Simulation summary

## Ba2Sr2Bi2O in I4/mmm
DFT (PBEsol) results
elastic stiffness c33: 58.83 GPa
elastic stiffness c44: 20.10 GPa
highest Γ-point phonon frequency of the simulation cell: 219.6 cm^-1
isotropic Poisson ratio (VRH): 0.257
vL (polycrystal): 3.296 km s⁻¹
aggregate shear-wave velocity VS: 1.886 km s⁻¹

## Ti6Ga2As in P-62m
DFT-LDA results
remark: doubtful: it includes the strain energy of another functional's geometry
E_f: -0.6 eV/atom

## wurtzite BeS in P63mc, +2% biaxial strain in the (0001) plane, other dimensions held
PBEsol+D3 results
calculated band gap Eg: 4.9 eV
experiment: unstrained BeS (F-43m): band gap = 5.5 eV

## Ga4CO4 in I-4
GW (G0W0@HSE06) results
calculated band gap Eg: 4.3 eV

## Zr2TiCu in P4/mmm
DFT (PBEsol) results
lowest zone-center optical phonon frequency (negative if imaginary): 115.6 cm^-1
phonon-limited in-plane resistivity ρab at 300 K: 31.99 μΩ·cm
ρph(300 K) along c: 66.22 μΩ·cm
dimensionless electron–phonon coupling λel-ph: 0.471
electron mean free path at 300 K: 3.896 nm

## IrRh2Al4 in Cmmm
PET-OMat-S (machine-learned potential) results
lowest zone-center optical phonon frequency (negative if imaginary): 110.3 cm^-1

## LuSc4 in I4/mmm
PBEsol+U results
N(E) within ~0.4 eV of EF: 1.718 states/eV per atom

## Hf2V2C3 in I4/mmm
DFT (PBEsol) results
incompressibility: 223 GPa